Computed values

r2SCAN meta-GGA predicts that the (10-2) face of Mg<sub>3</sub>Au<sub>6</sub>In [P2<sub>1</sub>/m] has a work function of 4.46 eV.
r²SCAN+rVV10 gives the (100) face of Sc<sub>3</sub>AsTe [P2<sub>1</sub>/m] a work function of 2.79 eV.
r²SCAN+rVV10 gives the (11-21) face of YCu<sub>2</sub>Ga<sub>3</sub> [P6/mmm] a work function of 4.28 eV.
r2SCAN meta-GGA gives the (110) surface of B2 RhGa [Pm-3m] a work function of 4.93 eV.
r²SCAN+rVV10 gives the (10-2) surface of Hg4In5Se [R-3m] a work function of 4.07 eV.
r2SCAN meta-GGA gives the (411) face of TaPd<sub>8</sub> [I4/mmm] a work function of 4.77 eV.
r2SCAN meta-GGA gives the (100) face of FeAl<sub>5</sub> [I4/mcm] a work function of 4.36 eV.
r2SCAN meta-GGA gives the (211) surface of ZrCoCu [Imma] a work function of 3.98 eV.
r2SCAN meta-GGA gives the (110) face of TcSb<sub>2</sub> [Pnnm] a work function of 4.49 eV.
r2SCAN meta-GGA predicts that the (331) face of Ta<sub>2</sub>ReTc [Fm-3m] has a work function of 4.30 eV.
r2SCAN meta-GGA gives the (111) surface of ThFeIr2 [P4/mmm] a work function of 4.06 eV.
r2SCAN meta-GGA gives the (0001) surface of Co3GaSn2 [P6/mmm] a work function of 4.75 eV.
r2SCAN meta-GGA predicts that the (110) face of FeGa<sub>4</sub> [Im-3m] has a work function of 4.19 eV.
r2SCAN meta-GGA gives the (111) face of FeCo<sub>5</sub> [Cmmm] a work function of 4.55 eV.
r²SCAN+rVV10 predicts that the (100) face of NaCl-type YAs has a work function of 4.01 eV.
r2SCAN meta-GGA predicts that the (104) face of Mg<sub>3</sub>CuAu<sub>4</sub> [P4/mmm] has a work function of 4.24 eV.
r²SCAN+rVV10 predicts that the (110) surface of MgHg [Pm-3m] has a work function of 4.07 eV.
r2SCAN meta-GGA predicts that the (11-22) face of LuPt<sub>2</sub>B [P6<sub>2</sub>22] has a work function of 4.34 eV.
r2SCAN meta-GGA gives the (10-12) face of ordered Mn<sub>5</sub>Ge<sub>1.5</sub>Si<sub>1.5</sub> [P-62m] a work function of 4.35 eV.
r2SCAN meta-GGA gives the (10-12) surface of VCrB4 [P6/mmm] a work function of 4.84 eV.
r2SCAN meta-GGA gives the (310) face of Sc<sub>5</sub>SbTe<sub>4</sub> [I4/m] a work function of 3.20 eV.
r2SCAN meta-GGA gives the (010) surface of MgPtAl2 [Cmcm] a work function of 3.34 eV.
r2SCAN meta-GGA gives the (108) surface of Ti3Ir3Al2 [P4/mmm] a work function of 4.57 eV.
r2SCAN meta-GGA gives the (110) face of Pd<sub>4</sub>Si [Cmmm] a work function of 4.57 eV.
r²SCAN+rVV10 gives the (310) face of SrPd<sub>4</sub>Bi<sub>12</sub> [Im-3] a work function of 4.17 eV.
r2SCAN meta-GGA predicts that the (100) face of MgPtSi [Pnma] has a work function of 3.34 eV.
DFT (PBEsol) gives the (201) surface of Hf2TiSi2 [P4/mbm] a work function of 4.32 eV.
r²SCAN+rVV10 predicts that the (11-20) face of Mg<sub>2</sub>Ni<sub>3</sub>Si [R-3m] (without spin polarization) has a work function of 3.98 eV.
r2SCAN meta-GGA predicts that the (010) face of TiGeSi [Cmcm] has a work function of 4.17 eV.
r2SCAN meta-GGA predicts that the (010) face of Sc<sub>2</sub>NbCrC<sub>3</sub> [Cmcm] (without spin polarization) has a work function of 3.75 eV.
r²SCAN+rVV10 predicts that the (10-10) face of α-Zr [P6<sub>3</sub>/mmc] has a work function of 3.84 eV. Measurements on Zr (P63/mmc) find a work function of 4.12 eV (thermionic emission).
r2SCAN meta-GGA predicts that the (10-10) surface of ZrMoP [P-62m] has a work function of 3.70 eV.